CaBiMgO<sub>6</sub>As (space group Pnma) was studied in r2SCAN+U, scaled to measurement, where its Mn²⁺ emission energy (r2SCAN+U) equals 1.65 eV.

CaSnTeO6 (space group P312) (ion: Mn2+) was studied in r2SCAN+U, scaled to measurement, where its Mn²⁺ emission energy (r2SCAN+U) equals 2.48 eV.

LuZnBe(PO4)F4 (space group Cm) was studied in r2SCAN+U, scaled to measurement, where its Mn²⁺ emission energy (r2SCAN+U) equals 2.00 eV.

Within r2SCAN+U, scaled to measurement, ordered Mg<sub>0.8</sub>Zn<sub>0.2</sub>S (space group P2/m) is found to have a Mn²⁺ emission energy (r2SCAN+U) of 1.85 eV.

ordered Ba<sub>0.5</sub>Sr<sub>0.5</sub>F<sub>2</sub> (space group P4/mmm) was studied in r2SCAN+U, scaled to measurement, where its Mn²⁺ emission energy (r2SCAN+U) equals 2.37 eV.

CaHfB<sub>2</sub>O<sub>6</sub> (space group R-3) was studied in r2SCAN+U, scaled to measurement, where its Mn²⁺ emission energy (r2SCAN+U) equals 2.27 eV.

Mg<sub>3</sub>Si<sub>4</sub>O<sub>10</sub>F<sub>2</sub> (space group Cc) (ion: Mn2+) was studied in r2SCAN+U, scaled to measurement, where its Mn²⁺ emission energy (r2SCAN+U) equals 1.79 eV.

Within r2SCAN+U, scaled to measurement, ZnMg<sub>2</sub>O<sub>3</sub> (space group Pnma) is found to have a Mn²⁺ emission energy (r2SCAN+U) of 1.67 eV.

Within r2SCAN+U, scaled to measurement, CaNa<sub>2</sub>GeO<sub>4</sub> (space group Pmn2<sub>1</sub>) is found to have a Mn²⁺ emission energy (r2SCAN+U) of 2.47 eV.

Within r2SCAN+U, scaled to measurement, HfSrSiO<sub>5</sub> (space group C2/c) (ion: Mn2+, site: Sr) is found to have a Mn²⁺ emission energy (r2SCAN+U) of 2.05 eV.

Within r2SCAN+U, scaled to measurement, melilite-type ZnCa<sub>2</sub>Si<sub>2</sub>O<sub>7</sub> is found to have a Mn²⁺ emission energy (r2SCAN+U) of 2.43 eV.

TaLaCaSrO<sub>6</sub> (space group P2<sub>1</sub>) was studied in r2SCAN+U, scaled to measurement, where its Mn²⁺ emission energy (r2SCAN+U) equals 1.91 eV.

NiAs-type MgS (space group P6<sub>3</sub>/mmc) (ion: Mn2+) was studied in r2SCAN+U, scaled to measurement, where its Mn²⁺ emission energy (r2SCAN+U) equals 1.77 eV.

Within r2SCAN+U, scaled to measurement, CaCdBeSO<sub>4</sub>F<sub>4</sub> (space group Amm2) is found to have a Mn²⁺ emission energy (r2SCAN+U) of 2.48 eV.

Within r2SCAN+U, scaled to measurement, SrTiF6 (space group P42/mcm) (ion: Mn2+, site: Sr) is found to have a Mn²⁺ emission energy (r2SCAN+U) of 2.54 eV.

ZnInO<sub>4</sub>B (space group Pnma) was studied in r2SCAN+U, scaled to measurement, where its Mn²⁺ emission energy (r2SCAN+U) equals 1.80 eV.

Within r2SCAN+U, scaled to measurement, Be<sub>2</sub>CdCaF<sub>8</sub> (space group I-4m2) is found to have a Mn²⁺ emission energy (r2SCAN+U) of 2.61 eV.

Within r2SCAN+U, scaled to measurement, CaTe2O5 (space group P42/nbc) (ion: Mn2+) is found to have a Mn²⁺ emission energy (r2SCAN+U) of 1.96 eV.

CaCdAsO<sub>5</sub>H (space group Pnnm) was studied in r2SCAN+U, scaled to measurement, where its Mn²⁺ emission energy (r2SCAN+U) equals 1.80 eV.

MgGeS<sub>3</sub>O<sub>12</sub> (space group R3c) was studied in r2SCAN+U, scaled to measurement, where its Mn²⁺ emission energy (r2SCAN+U) equals 2.14 eV.

Within r2SCAN+U, scaled to measurement, WCaSr<sub>2</sub>O<sub>6</sub> (space group P2<sub>1</sub>/c) is found to have a Mn²⁺ emission energy (r2SCAN+U) of 1.86 eV.

CaTh(AsO4)(PO4) (space group I-4m2) was studied in r2SCAN+U, scaled to measurement, where its Mn²⁺ emission energy (r2SCAN+U) equals 2.55 eV.

Within r2SCAN+U, scaled to measurement, CdSiN<sub>2</sub> (space group Pna2<sub>1</sub>) is found to have a Mn²⁺ emission energy (r2SCAN+U) of 2.28 eV.

Within r2SCAN+U, scaled to measurement, CdMg<sub>2</sub>S<sub>3</sub> (space group C2/m) (ion: Mn2+, site: Cd) is found to have a Mn²⁺ emission energy (r2SCAN+U) of 1.93 eV.

Within r2SCAN+U, scaled to measurement, ZnCaF<sub>4</sub> (space group I4<sub>1</sub>/a) is found to have a Mn²⁺ emission energy (r2SCAN+U) of 2.17 eV.

ordered Mg<sub>1.25</sub>Cd<sub>0.75</sub>HfO<sub>4</sub> (space group C2) was studied in r2SCAN+U, scaled to measurement, where its Mn²⁺ emission energy (r2SCAN+U) equals 2.59 eV.

Within r2SCAN+U, scaled to measurement, MoCaO<sub>4</sub> (space group I4<sub>1</sub>/amd) is found to have a Mn²⁺ emission energy (r2SCAN+U) of 2.15 eV.

orthorhombic ZnGeN2 (space group Pna21) was studied in r2SCAN+U, scaled to measurement, where its Mn²⁺ emission energy (r2SCAN+U) equals 2.20 eV.

Al<sub>2</sub>Cd<sub>3</sub>F<sub>12</sub> (space group Ia-3d) was studied in r2SCAN+U, scaled to measurement, where its Mn²⁺ emission energy (r2SCAN+U) equals 2.40 eV.

Within r2SCAN+U, scaled to measurement, CdAgI<sub>3</sub> (space group R-3) (ion: Mn2+) is found to have a Mn²⁺ emission energy (r2SCAN+U) of 1.83 eV.

ZnCs₃F₅ (space group I4/mcm) was studied in r2SCAN+U, scaled to measurement, where its Mn²⁺ emission energy (r2SCAN+U) equals 2.16 eV.

ZnSCl2 (space group C2) (ion: Mn2+) was studied in r2SCAN+U, scaled to measurement, where its Mn²⁺ emission energy (r2SCAN+U) equals 2.43 eV.